Simulation summary

bare (111)-oriented aluminum surface, surface Al atom (bonded to 8 Al, and to Co of the adsorbate; 0.2 Å above the adsorbate-free surface's top heavy atom; one of 2 alike) beside the adsorbed product of the step CCTBA → CO* + C11H10Co2O5* (CCTBA dissociates at its Co-C bond), surface concentration Γ = 0.91 nm⁻² by PBEsol ΔSCF on r²SCAN+rVV10 geometries (remark: its lab check passed, but had no case like this; the product may have lower forms) -> core-level Al 2p3/2 binding energy (from the Fermi level, calibrated to one measured line) 72.86 eV, core-level Al 2p3/2 binding-energy shift (relative to the substrate's own line) 0.22 eV
clean AlN(10-10) slab, surface Al atom (bonded to 3 N, and to I of the adsorbate; level with the adsorbate-free surface's top heavy atom) beside intact adsorbed SiH2I2, surface concentration Γ = 1.08 nm⁻² by r²SCAN ΔSCF on r²SCAN+rVV10 geometries (remark: its lab check passed, but had no case like this; its calibration, in a metal, may not carry over; at best metastable, as a reacted form is lower) -> core-level Al 2p3/2 binding energy (from the vacuum level of the adsorbate-free surface, calibrated to one measured line) 77.96 eV